Simulation summary

DFT-r2SCAN gives a C_i-H_i pair in 4H-silicon carbide (4H polytype, charge -1, C1 symmetry, local vibrational mode: the 3rd highest of 7 found about its light atoms, an asymmetric C-C-Si stretch) (remark: further local modes may be missing) a ν_harm of 1352 cm^-1, a harmonic vibrational wavenumber after ¹²C → ¹³C isotopic substitution of the defect's C of 1323 cm^-1 and an ω_harm (¹²C → ¹³C at one C 1.46 Å from defect C) of 1333 cm^-1. r²SCAN+rVV10 predicts that a C atom (in CH3O2S; bonded to 3 H and S) of reacted MeSO3H (split into CH3O2S (on Ru) and OH (on Ru)) on bare Ru(0001) (coverage 0.99 per nm²) (remark: other products may be lower) has a bonded C–H distance of 1.09 Å, a bonded C–S distance of 1.78 Å and a height z (z = 0 at the top heavy atom of the adsorbate-free surface) of 3.6 Å. ωB97M-V//ωB97X-D3(BJ) gives the gas-phase ion-pair formation e⁻ + IrHF2 → IrHF⁺ + F⁻ + e⁻ (remark: not checked against measurements) a thermochemical threshold Eth(0 K) of 10.74 eV. DFT-PBEsol gives HfO2 (polar orthorhombic, Pca2_1) co-doped with Y on 6.25% and Sc on 6.25% of cation sites, with charge-compensating vacancies on 3.12% of the O sublattice (0 GPa, Hf28Y2Sc2O62 quasirandom supercell, single configuration) (remark: not checked against measurements) an a of 5.229 Å, a b of 5.032 Å and a lattice parameter c of 5.082 Å. r²SCAN+rVV10//rev-vdW-DF2 predicts that the dissociation of adsorbed Ta(CH3O)(NH) to adsorbed Ta(NH) and CH3O on N-terminated ε-TaN(10-11) (remark: this method puts whole depositions too far uphill) has a reaction energy for separately adsorbed reactants and products of 0.21 eV. ωB97M-V//r²SCAN+rVV10 predicts that SiF4 adsorbed on amorphous HfO2 with 6.7 OH per nm² (coverage 0.84 per nm², intact) (remark: not checked against measurements; one small patch, and a learned potential made the glass) has an adsorption energy (negative if bound) of -1.62 eV. scalar-relativistic LDA predicts that a single gas-phase pair of neutral Ge and W atoms (for the lowest-energy unrestricted determinant found) (remark: unlike r2SCAN's) has a twice the total spin projection (2S_z) at 2 Å of 2 and a twice the total spin projection (2S_z) at 2.2 Å of 2. rev-vdW-DF2 gives Si-terminated IrSi(011) with subsurface interstitial H (axes b < a < c, 1.3 H atoms/nm², most stable site up to 2.15 Å deep) a height h of H above the top atoms of the bare surface of -2.51 Å, a d_min(H–Ir) of 1.85 Å, a d_min(H–Si) of 2.28 Å and a Bader charge on H of -0.03 e. LAK + Boltzmann transport predicts that Al-terminated P21/m AuAl(001) with a flat, clean surface (cut with its top layer 1.02 Å above the next (Au) layer, primitive surface cell, cell with β = 92°) (remark: the same calculation in r2SCAN missed its lab check on pure metals) has a complement of the specularity parameter, 1 - p (0 for specular scattering) of 0.764, a surface-scattering contribution to the resistivity–thickness product per surface, thick-film limit, averaged over current directions of 21.58 μΩ cm nm, a thickness-normalised excess resistivity Δρ·d for one surface of a thick film, current in the [010] direction of 15.16 μΩ cm nm, a thickness-normalised excess resistivity Δρ·d for one surface of a thick film, current in the [100] direction of 28.05 μΩ cm nm, a 1 - p, unrelaxed (0 for a specular surface) of 0.757 and a (ρ − ρ_bulk)·d per surface of a thick film in the fully diffuse limit of 28.25 μΩ cm nm. RPBE gives Ag_4 cluster on the clean TiC(100) surface (unreacted on the surface) (remark: the same calculation in r2SCAN+rVV10 missed its lab check) an energy of the heaped or upright form less the flat-lying form of -0.41 eV. r²SCAN on r²SCAN+rVV10 geometries gives a surface Al atom (bonded to 5 O, and to N of the adsorbate; 1.9 Å below the adsorbate-free surface's top heavy atom) beside reacted Al(NMe2)3 (turned into C6H19AlN3 (with H from the slab, on Al and O)) on amorphous Al2O3 bearing 7.2 OH groups per square nanometer (at a coverage of 0.90/nm²) (remark: one small patch, and a learned potential made the glass; the surface is metastable, as it has a lower form; other products may be lower) an Al Bader charge (ground state) of 2.50 e and a Bader charge of Al with the core hole (hole charge included) of 2.89 e. r²SCAN+rVV10 predicts that the 180° wall between polar domains on the (10-10) plane of wurtzite Al0.750Gd0.250N (zigzag inversion domain boundary (IDB*), single random configuration of 216 sites) has a lav(Al), domain interior of 1.925 Å, a lav(Gd), domain interior of 2.285 Å, a ⟨d(Al)⟩ at the DW of 1.914 Å and a ⟨d(Gd)⟩ at the DW of 2.307 Å. transition-state theory on PBEsol predicts that an W adatom on W(211) (remark: the same calculation in r2SCAN+rVV10 missed its lab check on barriers; the prefactor is assumed, and may be tenfold off) has an exchange frequency per pathway with a surface atom at 25 °C of 1.8e-19 s⁻¹, an exchange frequency per pathway with a surface atom at 100 °C of 3.1e-13 s⁻¹, an exchange frequency per pathway with a surface atom at 250 °C of 4.1e-06 s⁻¹ and an exchange frequency per pathway with a surface atom at 400 °C of 0.036 s⁻¹. r²SCAN+rVV10 gives one Zr atom on unsupported perfect graphene (at the first-order saddle point of the penetration path) (remark: the spin state depends on the k-mesh) a local magnetic moment on the Zr atom from Hirshfeld partitioning of 0.00 μB and a total spin magnetic moment of 1.03 μB. B2GP-PLYP-D3(BJ)//ωB97X-D3(BJ) predicts that the gas-phase dipolar dissociation e⁻ + OAc → CO2⁻ + CH3⁺ + e⁻ (parent molecule: the neutral radical of the acetato ligand) (remark: not checked against measurements) has a thermochemical threshold Eth(0 K) of 9.64 eV. rev-vdW-DF2 predicts that the reaction Al(CH3CH(CH2)CH3)(N(CH3)2)* → Al(N(CH3)2)* + CH3CH(CH2)CH3* on Al-terminated Al3Ta(110) (remark: this method missed its lab check) has an ETS − EIS, with the adsorbed reactant as initial state of 1.01 eV.